With HSE06@PBE, we obtain for 4H-CSi (P6<sub>3</sub>mc, #186) (+0.5% uniaxial strain along [0001]) a theoretical bandgap energy of 3.13 eV. In experiments on unstrained CSi (4H, P63mc), the band gap is 3.23 eV (300 K).
With HSE06@PBE, we obtain for GeO<sub>4</sub>Si (C2, #5) (+4.5% uniaxial strain along [001], other dimensions held) a theoretical bandgap energy of 6.21 eV.